Calculated properties

Q: What does r2SCAN meta-GGA give for FrAsS2 (space group Cc)?
A: The heat of formation is -0.75 eV atom⁻¹.

Task: estimate the r2SCAN meta-GGA result for V2SnC MAX phase.
Answer: heat of formation -0.39 eV atom⁻¹

Q: What does r2SCAN meta-GGA give for KTl2AlF6 (space group Fm-3m)?
A: The heat of formation is -2.99 eV atom⁻¹.

Task: estimate the r2SCAN+U result for CeTh2O6 (space group P-3m1).
Answer: heat of formation -4.11 eV atom⁻¹

Task: estimate the r2SCAN meta-GGA result for V3AuC (space group Pm-3m).
Answer: heat of formation -0.38 eV atom⁻¹

Task: estimate the r2SCAN meta-GGA result for U2B3C2 (space group Cmmm).
Answer: heat of formation -0.41 eV atom⁻¹

Q: What does r2SCAN meta-GGA give for YMgH6 (space group P4/mmm)?
A: The heat of formation is -0.20 eV atom⁻¹.

Task: estimate the r2SCAN meta-GGA result for CsCO2N4 (space group P-1).
Answer: heat of formation -0.18 eV atom⁻¹

Q: What does r2SCAN+U+rVV10 give for RbVCl3 (space group P63/mmc)?
A: The heat of formation is -1.93 eV atom⁻¹.

Task: estimate the r2SCAN meta-GGA result for Rb2KLuF6 (space group Fm-3m).
Answer: heat of formation -3.54 eV atom⁻¹

Q: What does r2SCAN meta-GGA give for Pb3WO6 (space group R3m) (spin-unpolarized)?
A: The heat of formation is -1.66 eV atom⁻¹.

Task: estimate the rev-vdW-DF2 result for NaHCl2 (space group P63/mmc).
Answer: heat of formation -1.12 eV atom⁻¹

Q: What does r2SCAN meta-GGA give for Bi2TcO5 (space group C2/c)?
A: The heat of formation is -1.43 eV atom⁻¹.

Task: estimate the r2SCAN meta-GGA result for Al2AsTe (space group R-3m).
Answer: heat of formation -0.51 eV atom⁻¹

Q: What does r2SCAN meta-GGA give for Y3FeO6 (space group Cmc2_1)?
A: The heat of formation is -3.33 eV atom⁻¹.

Task: estimate the r2SCAN meta-GGA result for Cs4Li2Pr4Bi5 (space group P-3m1).
Answer: heat of formation -0.80 eV atom⁻¹

Task: estimate the r2SCAN+U result for RbNaCoO3 (space group C2/c).
Answer: heat of formation -1.39 eV atom⁻¹

Task: estimate the r2SCAN meta-GGA result for CsKSrI4 (space group Imma).
Answer: heat of formation -1.80 eV atom⁻¹

Task: estimate the r2SCAN+rVV10 result for CsCuCl3 (space group I4/mmm).
Answer: heat of formation -1.47 eV atom⁻¹

Task: estimate the r2SCAN+rVV10 result for 4H-cadmium diiodide (space group P6_3mc).
Answer: heat of formation -0.71 eV atom⁻¹
In the lab, CdI2 (hexagonal) shows a formation enthalpy of -203.3 kJ/mol, or -0.7024 eV/atom (298 K).

Q: What does r2SCAN+rVV10 give for inverse spinel dimagnesium titanate (space group Imma)?
A: The heat of formation is -3.18 eV atom⁻¹.
In the lab, Mg2TiO4 (Fd-3m) shows a formation enthalpy of -2164 kJ/mol (298 K).

Task: estimate the r2SCAN+D4 result for Bi3SeS2I3 (space group P6_3cm).
Answer: heat of formation -0.47 eV atom⁻¹

Task: estimate the HSEsol result for KNa2BiCl6 (space group R3).
Answer: heat of formation -1.64 eV atom⁻¹

Q: What does r2SCAN+rVV10 give for Ba2CrRuO6 (space group Fm-3m)?
A: The heat of formation is -2.46 eV atom⁻¹.